Calculated properties

polar orthorhombic Hf0.5Zr0.5O2 (space group Pca2₁), (011) film at +1% biaxial strain, one quasi-random Hf16Zr16O64 cell, uniform polarization reversal with the polar and spacer layers swapping roles by r²SCAN+rVV10 (remark: this method missed its lab check; real films switch at far lower fields) => intrinsic coercive field for forward switching, from the steepest slope of the energy path 14.1 MV/cm, Ec (intrinsic, max. path slope, backward) 14.4 MV/cm
alpha-aluminum(III) oxide, La_Al–C_Al, charge 0, spin 1/2, about C1 symmetry, nucleus: Al with 6 O at 1.76 to 2.05 Å, 2.44 Å from the atom with the most spin by DD-PBE0 on HSE06 geometries (remark: the isotropic part lacks core polarization) => isotropic ²⁷Al HFCC 12.7 MHz, ²⁷Al dipolar hyperfine coupling b (A∥ = a_iso + 2b) 1.17 MHz
freestanding (-111)-oriented monoclinic HfO2 (P21/c) thin film with a thickness of 6 cation layers, with 2 H2O taken up on each face, doped with 2 Y for Hf and 1 O vacancy per 44 Å² cell, dopants in the middle layers by one-shot HSE06 on r²SCAN+rVV10 orbitals and geometries (remark: not checked against measurements; sensitive to the arrangement of H; the k-mesh can miss a band edge) => ionization energy of the surface with the higher vacuum level 7.32 eV, IP (surface with the lower vacuum level) 6.82 eV, electron affinity Eea of the termination with the higher vacuum energy 2.18 eV, electron affinity of the surface with the lower vacuum level 1.68 eV, computed bandgap energy (counting any surface states) 5.13 eV
β-Si3N4(0001) functionalized with NH2 at 6.0/nm² and NH at 6.0/nm², band of the antisymmetric N-H stretch of hydrogen-bonded NH2 bonded to Hf and Si (one mode per cell) at the reacting site after the step N-HfCl3* + N2H4 → N-HfCl2(NHNH2)* + HCl (earlier: HfCl4 binds at N-H and loses Cl as HCl), 1.5 nm² cell by DFT-PBEsol (remark: not checked against measurements; the product may have lower forms) => IR band intensity per simulation cell (electric field along the surface normal) 0.0 km/mol